{"formula": "polar orthorhombic HfO2", "sg": "Pca2_1, no. 29", "case": "Y_Hf-Ta_Hf complex, charge +1, spin 1/2, about C1 symmetry, nucleus: O with 3 Hf at 2.09 to 2.17 Å and 1 Y at 3.04 Å, 2.7 Å from the atom with the most spin", "xc": "PBEsol on HSE06 geometries", "remark": "the electron may be partly the host's own", "¹⁷O isotropic hyperfine coupling constant [MHz]": -5.56, "electron–nuclear dipolar coupling constant T for ¹⁷O (A∥ = A_iso + 2T) [MHz]": -11.8, "electric quadrupole interaction constant eQV_zz/h of O-17 [MHz]": 0.93, "∫(ρ↑ − ρ↓) dV over the atom's Voronoi cell [electrons]": 0.075}
{"formula": "baddeleyite (ZrO2)", "case": "V_O-Nb_Zr complex, charge -2, spin 1/2, on the O site with 4 Zr at a mean 2.21 Å, about C1 symmetry, nucleus: O with 3 Zr at 2.04 to 2.17 Å, 3.55 Å from the atom with the most spin", "xc": "r2SCAN on HSE06 geometries", "remark": "in a test radical the isotropic part was over 25% off the all-electron value", "¹⁷O isotropic hyperfine coupling constant [MHz]": -8.79, "electron–nuclear dipolar coupling constant T for ¹⁷O (A∥ = A_iso + 2T) [MHz]": -3.16}
{"formula": "theta-Al2O3", "sg": "C2/m, no. 12", "case": "H_i-V_Al complex, charge 0, spin 1, on the Al site with 4 O at a mean 1.77 Å, about C1 symmetry, nucleus: O with 3 Al at 1.80 to 1.94 Å, 4.78 Å from the atom with the most spin", "xc": "HSE06", "¹⁷O isotropic hyperfine coupling constant [MHz]": -25.3, "electron–nuclear dipolar coupling constant T for ¹⁷O (A∥ = A_iso + 2T) [MHz]": -37.9, "electric quadrupole interaction constant eQV_zz/h of O-17 [MHz]": -6.38, "EFG asymmetry parameter η": 0.42, "∫(ρ↑ − ρ↓) dV over the atom's Voronoi cell [electrons]": 0.459, "integrated s spin density inside the atomic PAW sphere [electrons]": 0.010}